DFT results

When the CHCHC/TiSi(210) adsorption system (Si-terminated surface, crystal axes chosen so that b < c < a) is calculated with optB88-vdW//rev-vdW-DF2 (remark: the same calculation in rev-vdW-DF2 missed its lab check), the ΔE_form (ref. CH4(g) and H2(g)) is 3.36 eV. When SiH3SiH2 adsorbed on Mo(110) precovered with 10.7 F per nm² (1.12 nm² cell) is calculated with optB88-vdW//rev-vdW-DF2 (remark: the same calculation in rev-vdW-DF2 missed its lab check on clean surfaces; the layer rearranges into a higher form than its reference, and a lower one may exist; the layer has a lower arrangement that the search missed), the ΔE_form (ref. SiH4(g) and H2(g)) is -1.76 eV and the ΔΔE_ads vs. clean surface (positive = weaker binding) is 0.34 eV. When SiF2I adsorbed on Si-terminated t-MoSi2(112) is calculated with r2SCAN+rVV10//rev-vdW-DF2 (remark: the same calculation in rev-vdW-DF2 missed its lab check; some starts fell apart, so it may be short-lived), the formation energy ΔEf with respect to gaseous HF, SiH4, HI and H2 is -4.43 eV. When SiH2N(CH3)2(ads) on TaSi2(10-12) with Si termination is calculated with RPBE//rev-vdW-DF2 (remark: the same calculation in rev-vdW-DF2 missed its lab check), the formation energy ΔEf with respect to gaseous CH4, NH3, SiH4 and H2 is 1.39 eV. We ran rev-vdW-DF2 on Co(cyclo[CCHCHCHCH]) adsorbed on Co/Si-terminated CoSi(100) precovered with 13.7 Si per nm² (1.17 nm² surface supercell) (remark: this method missed its lab check on clean surfaces; the surface itself rearranges) and found that its formation energy (reference species: Co(s), CH4(g), H2(g)) is 4.66 eV and its ΔΔE_ads vs. clean surface (positive = weaker binding) is -0.47 eV. We ran rev-vdW-DF2 on adsorbed CH2C(O)NC on Ni(111) (remark: this method missed its lab check) and found that its formation energy ΔEf with respect to gaseous CH4, NH3, H2O and H2 is 4.67 eV. We ran HSE06 on H_i defect in amorphous In-Ga-Zn oxide, cation ratio In:Ga:Zn = 1:3:6 (mean over 14 sites with 2 Zn around the site, Fermi level at the conduction band minimum, against ½H2) (remark: a learned potential made the glass; not checked against measurements) and found that its E_form at charge -1 (only hydride sites included at charge -1) is 0.71 eV. When F_i defect in amorphous In-Ga-Zn oxide, cation ratio In:Ga:Zn = 3:1:1 (average over sites, Fermi energy at the conduction band bottom, with respect to ½F2) is calculated with HSE06 (relaxed in HSE06) (remark: a learned potential made the glass; not checked against measurements), the formation energy in charge state -1 is -2.87 eV.